Simulation summary

Crystal & Symmetry & Method & Remark & Formation enthalpy [eV/atom] \\
\hline
SnZn2O3 & C2, No. 5 & GGA-PBEsol & - & -1.27 \\
PdPt3Si4 & Pm, No. 6 & rSCAN & doubtful: it includes the strain energy of another functional's geometry & -0.63 \\
Hf4SnO10 & C2/m, No. 12 & GGA-PBE & doubtful: it includes the strain energy of another functional's geometry & -2.96 \\
YZnPO & R-3m & GGA-PBEsol & - & -1.94 \\
V2Co9Ni3As7 & P-6, No. 174 & GGA-PBE & - & -0.21 \\
Sr2Ge2As3Cl3 & Cm, No. 8 & MACE-MPA-0 (machine-learned potential) & doubtful: it relaxed to a cell whose proportions differ from the given one's by over 8% & -1.01 \\
ordered Ge0.25Si0.75O2 & C2, No. 5 & GGA-PBE & doubtful: it includes the strain energy of another functional's geometry & -2.47 \\
BaPbZrRuO6 & P4mm, No. 99 & SevenNet-0 (machine-learned potential) & - & -2.10 \\